First-principles data

Calculations on Lu/Ta co-doped orthorhombic Pbcn Hf0.5Zr0.5O2 with 3.12% Lu and 3.12% Ta on the cation sites (unstressed, disorder represented by a single Hf15Zr15LuTaO64 quasirandom cell) with r2SCAN+rVV10 yield an effective coordination number (ECN) of Ta of 5.8, a d_mean(Ta), bond length of 1.988 Å, an effective coordination number (ECN) of O of 2.9 and a d_mean(O), bond length of 2.086 Å.
With r2SCAN+rVV10, we obtain for KTaO3 in its perovskite form (stress-free, space group Pm-3m) (remark: not checked against measurements) an ECN of Ta of 6, a largest deviation of Ta from its ideal lattice site of 0.00 Å and a largest deviation of O from its ideal lattice site of 0.00 Å.